Calculated properties

Crystal  Symmetry  Method  Remark  Formation energy [eV per atom]
WAlO4  P21/c  DFT-r2SCAN  -  -2.59
IrAuCu2  R3m  r2SCAN+rVV10  -  0.16
TiMo2Al9  Fmmm  DFT-r2SCAN  -  -0.38
SnZrS3Se  C2/m  PET-OMAD-S (machine-learned potential)  -  -0.90
MgAl2Se4  P-42m  DFT (LDA)  doubtful: it includes the strain energy of another functional's geometry  -0.94
InHg2AgSe4  Cm  PBEsol+D3(BJ)  doubtful: it includes the strain energy of another functional's geometry  -0.17
HfSn2  I4/mmm  DFT-r2SCAN  -  -0.13
La2PSb  P4/mmm  MACE-MPA-0 (machine-learned potential)  -  -1.34
BiOF  P3m1  SevenNet-l3i5+D3(BJ) (machine-learned potential)  -  -1.65
chalcopyrite CuBTe2  -  PET-OMAD-S (machine-learned potential)  -  0.16
GaAuTa2  Cmm2  rev-vdW-DF2  doubtful: it includes the strain energy of another functional's geometry  -0.10
Hg2Ag4Si2Te5Se3  P1  DFT-r2SCAN  -  -0.20
In2AgSn2  P3m1  DFT-r2SCAN  -  0.08
BeCdHg2Te4  I-4  DFT-PBEsol  -  -0.24
Cs3H2F  P-3m1  DFT-r2SCAN  -  -1.13
BeZnS2  Pmn21  DFT-PBEsol  -  -0.95
Te2O2I7F  P1  DFT (LDA)  doubtful: it includes the strain energy of another functional's geometry  -0.75
SrCa2MgO4  Cmmm  DFT-r2SCAN  -  -2.98
MnPtRhTa  I-4m2  MACE-MPA-0 (machine-learned potential)  -  -0.53
Ta2Mo3C2N3  P-6m2  MACE-MPA-0 (machine-learned potential)  -  -0.47
MoWSiGe3  Amm2  DFT-PBEsol  -  -0.22
Ag2CuMg4  R-3m  rev-vdW-DF2  doubtful: it includes the strain energy of another functional's geometry  -0.13
In2Al2NP3  Cm  r2SCAN+SOC  -  -0.44
PbBa4Te5  I4/mmm  DFT-HSE06  -  -1.71